SevenNet-0 (machine-learned potential) run on La₂Be₂O₅ (No. 15), neutral interstitial hydrogen, 36-atom cell, from the pure elements finished: ΔE_f = 0.70 eV
GGA-PBEsol run on GaCu₂Pt₉ (No. 123), neutral copper-site vacancy, 48-atom cell, from the pure elements finished: ΔE_f = 1.25 eV
optB88-vdW run on SnAlMg₄ (No. 123), neutral aluminum-site vacancy, 24-atom cell, from the pure elements (remark: doubtful: it includes the strain energy of another functional's geometry) finished: ΔE_f = 0.94 eV
r2SCAN+D3(BJ)-ATM run on NaAuO2 (Cmcm), neutral O interstitial, 48-atom cell, from the pure elements finished: ΔE_f = 0.93 eV
AM05 run on Sn₂Cu₂Au₃Ag (No. 6), neutral gold antisite on the copper site (next to 2 Ag, 3 Au, 2 Cu and 3 Sn), 32-atom cell, from the pure elements (remark: doubtful: it includes the strain energy of another functional's geometry) finished: ΔE_f = -0.17 eV
r2SCAN+D3(BJ) run on MoWV₂S₈ (No. 156), neutral interstitial vanadium, 36-atom cell, from the pure elements (remark: doubtful) finished: ΔE_f = -1.10 eV
PET-OMat-S (machine-learned potential) run on Sc6PtTe2 (P31m), neutral Sc vacancy (12-fold site), 27-atom cell, from the pure elements finished: ΔE_f = 1.45 eV
SG4 run on RhIrLaSb₂ (No. 129), neutral antimony-site vacancy (5-fold site), 30-atom cell, from the pure elements (remark: doubtful: it includes the strain energy of another functional's geometry) finished: ΔE_f = 4.62 eV
HSE06 hybrid DFT run on Mo₅Nb (No. 12), neutral molybdenum-site vacancy (site 3 of 3), 36-atom cell, Nb-rich (remark: doubtful: it includes the strain energy of another functional's geometry) finished: ΔE_f = 4.22 eV
r2SCAN+rVV10 run on SnMo₂WS₈ (No. 156), neutral sulfur-site vacancy (site 2 of 8), 36-atom cell, from the pure elements finished: ΔE_f = 3.62 eV
HSE06 hybrid DFT run on Zn₆S₄SeTe (No. 8), neutral zinc-site vacancy (site 2 of 6), 36-atom cell, from the pure elements finished: ΔE_f = 2.62 eV
HSE06 hybrid DFT run on Zn₅SSe₃Te (No. 8), neutral tellurium antisite on the selenium site (site 2 of 3), 30-atom cell, from the pure elements (remark: doubtful: it includes the strain energy of another functional's geometry) finished: ΔE_f = 0.75 eV
AM05 run on Al₅Co (No. 140), neutral aluminum-site vacancy (9-fold site), 24-atom cell, Al-rich (remark: doubtful: it includes the strain energy of another functional's geometry) finished: ΔE_f = 1.45 eV
HSE06 hybrid DFT run on In₅ZnRh₂ (No. 84), neutral indium-site vacancy (2-fold site), 32-atom cell, from the pure elements (remark: doubtful: it includes the strain energy of another functional's geometry) finished: ΔE_f = 1.55 eV
DFT-LDA run on Al₃Ga₃P₅Sb (No. 156), neutral aluminum antisite on the gallium site (site 2 of 3), 36-atom cell, from the pure elements (remark: doubtful: it includes the strain energy of another functional's geometry) finished: ΔE_f = -0.14 eV
r2SCAN meta-GGA run on MgCd3Zn2O6 (Cm), neutral O vacancy (site 6 of 6), 24-atom cell, from the pure elements finished: ΔE_f = 3.31 eV
HSE06 hybrid DFT run on NiAg5Cu6Sn4 (Pm), neutral Ag-on-Cu antisite (next to 2 Ag, 4 Cu, 2 Ni and 4 Sn), 32-atom cell, from the pure elements (remark: doubtful: it includes the strain energy of another functional's geometry) finished: ΔE_f = 0.40 eV
GGA-PBEsol run on Si₁₁C₃ (No. 8), neutral silicon-site vacancy (site 6 of 11), 42-atom cell, C-rich (remark: doubtful: a label or description may not fit the structure that was computed) finished: ΔE_f = 0.57 eV
GGA-PBEsol run on MgZr3Pt2PdIn2 (Cm), neutral Zr vacancy (13-fold site), 27-atom cell, from the pure elements finished: ΔE_f = 2.71 eV
r2SCAN+SOC run on Ru₆Nb₂TaTi₃ (No. 164), neutral titanium-site vacancy (site 2 of 2), 36-atom cell, from the pure elements finished: ΔE_f = 1.80 eV
r2SCAN meta-GGA run on Ga₆ZnMg (No. 123), neutral magnesium-site vacancy, 32-atom cell, from the pure elements finished: ΔE_f = 0.40 eV
r2SCAN+D3(BJ) run on Hf₄SSe₅Te₂ (No. 156), neutral selenium antisite on the tellurium site (site 1 of 2), 36-atom cell, from the pure elements finished: ΔE_f = -0.92 eV
SCAN+rVV10 run on SrBa₄B₃N₆ (No. 229), neutral barium-site vacancy, 28-atom cell, from the pure elements (remark: doubtful: it includes the strain energy of another functional's geometry) finished: ΔE_f = -0.12 eV
SevenNet-0 (machine-learned potential) run on InMg₂N (No. 166), neutral magnesium-site vacancy, 28-atom cell, from the pure elements finished: ΔE_f = 2.48 eV
PET-MAD-S 1.6 (machine-learned potential) run on CuPd₉Pt₂ (No. 123), neutral copper antisite on the platinum site, 48-atom cell, from the pure elements finished: ΔE_f = -0.09 eV
SevenNet-l3i5 (machine-learned potential) run on In₂Sc₆O (No. 225), neutral oxygen-site vacancy, 36-atom cell, from the pure elements finished: ΔE_f = 6.70 eV
HSE06 hybrid DFT run on In₃Sc₅N₈ (No. 65), neutral interstitial fluorine, 32-atom cell, from the pure elements (remark: doubtful: it includes the strain energy of another functional's geometry) finished: ΔE_f = 2.19 eV
HSE06 hybrid DFT run on Nb₂AlScO₈ (No. 8), neutral niobium-site vacancy (5-fold site), 36-atom cell, from the pure elements finished: ΔE_f = 18.03 eV
GGA-PBEsol run on Hg₅CdTe₆ (No. 156), neutral tellurium-site vacancy (site 5 of 6), 36-atom cell, from the pure elements finished: ΔE_f = 1.67 eV
GGA-PBEsol run on Cu₄Sr₃As₄ (No. 164), neutral arsenic-site vacancy (3-fold site), 33-atom cell, from the pure elements finished: ΔE_f = 3.54 eV
HSE06 hybrid DFT run on NbMoPt2Al4 (Pmm2), neutral Al vacancy (site 4 of 4), 32-atom cell, from the pure elements (remark: doubtful: it includes the strain energy of another functional's geometry) finished: ΔE_f = 1.90 eV
GGA-PBEsol run on Ti₂Mg₂SrO₇ (No. 44), neutral interstitial oxygen, 24-atom cell, from the pure elements finished: ΔE_f = 1.19 eV